Task: estimate the DFT-r2SCAN result for SmSF (space group #129).
Answer: ⟨γ⟩_Wulff 0.76 J/m2, area fraction of the dominant facet family in the Wulff shape 36 %, ECS flatness 1.35, equilibrium crystal shape (ECS) elongation 1, Wadell sphericity of the Wulff polyhedron 0.90 and energy of formation of a 5 nm nanocrystal -3.269 eV atom⁻¹

Task: estimate the DFT-r2SCAN result for Ta2N3Cl (space group #12).
Answer: mean atomic volume 16 Å³/atom

Q: What does DFT-r2SCAN give for the (121) surface of DyScS3 (space group Pnma)?
A: The surface energy is 0.7 J/m2.

Q: What does DFT-PBE give for OsPt2B2 (space group P63/mmc)?
A: The net magnetic moment μ is 0.0 Bohr magnetons per atom.

Task: estimate the DFT-r2SCAN result for RhIrGa2 (space group #225).
Answer: density 13.16 g/cc, E_hull (compound itself excluded from the hull) -1 meV per atom, E_coh 5.15 eV atom⁻¹ and total density of states (TDOS) at EF 0.39 per eV per atom

Q: What does DFT-PBE give for BaAlSi (space group #194)?
A: The theoretical bandgap is 0.0 eV.

Q: What does DFT-r2SCAN give for the (110) Cu3Au-type La3In surface?
A: The work function is 2.8 eV.

Task: estimate the DFT-r2SCAN result for UGaSi (space group Imma).
Answer: density 9.22 g/cc, E_coh 4.75 eV atom⁻¹ and total density of states (TDOS) at EF 0.513 per eV per atom